Computed values

RPBE on rescaled PBEsol geometries gives adsorbed atomic Br on the (111) surface of cubic Cu (space group Fm-3m) (unreconstructed vicinal (332), close-packed B-type steps (triangular microfacet), terrace width 11.7 Å, one Br per 7.6 Å of step length, Br in an fcc site at the step, bound to 2 step-edge and 1 terrace Cu) (remark: not checked against measurements) an energy relative to its best terrace site of -0.26 eV.
GGA-PBEsol predicts that adsorbed atomic O on the (110) surface of NiAl (space group Pm-3m) (unreconstructed, with the step along [1-11], on the vicinal (5 4 -1) surface with terraces 10.5 Å wide, one O per 9.9 Å of step, with O at the step, bonded to 1 Al of the step's edge, 1 Al of the step's foot and 1 Ni of the step's edge) (remark: not checked against measurements) has an energy relative to its best terrace site of -0.28 eV.